## SnSiC2 [P-4m2]
PBEsol results
cell length a: 3.304 Å
lattice parameter c: 4.719 Å
crystal density: 5.505 g/cc
⟨d_NN⟩: 1.982 Å
mean nearest-neighbour (NN) distance of silicon for a coordination number of 4: 1.928 Å

## ScSbSe2Te, two-dimensional crystal, two monolayers stacked with a 180° twist, tellurium above selenium
PBE+D3(BJ) results
cell length a: 3.979 Å
⟨d_NN⟩: 2.799 Å
thickness excluding van der Waals radii: 17.16 Å
interlayer separation d (center to center): 10.39 Å